Task: estimate the DFT (LDA) result for ordered In0.2Ga0.8P0.8Sb0.2 [R3m, no. 160] (-1% [0001] uniaxial strain).
Answer: V/N 22.3 Å³ per atom